DFT results

Formula & System & Functional & Remark & Harmonic normal-mode frequency [1/cm] \\
\hline
α-cristobalite SiO2(101) slab bearing 4.9 single silanols (≡Si-OH) per square nanometer of surface & band of the torsion of CH3 bonded to C (mixed with the skeletal bend at N bonded to two C and Si; rock of CH3 bonded to C; one mode per cell) at the reacting site after the step O-SiMe3* + SiH2(NEt2)2 → O-SiH2(NEt2)* + SiMe3(NEt2) (earlier: SiMe3(NMe2) binds at O-H and loses NMe2 as HNMe2), supercell cross-section 1.6 nm² & rev-vdW-DF2 & such values missed their lab check in r2SCAN+rVV10; the product may have lower forms; less sure, as it couples to atoms that were held & 324 \\